Simulation summary

[r2SCAN] Zr at the Mo(110)/Si-terminated 3C-SiC(111) coincidence interface, most stable site, one solute atom per 0.84 nm², matched at 6:5 surface cells, rotated by 19.5°, SiC strained by 2.3% and 0.2% (remark: an idealized interface, with no sites tried inside the SiC): distance between the zirconium solute and its closest molybdenum neighbor = 2.54 Å, distance between the zirconium solute and its closest carbon neighbor = 2.57 Å, distance between the zirconium solute and its closest silicon neighbor = 2.71 Å, Bader charge of solute Zr = 1.41 e, magnetic moment of the Zr solute (Hirshfeld) = 0.00 μB, zirconium solute atomic volume from Voronoi analysis = 18.5 Å³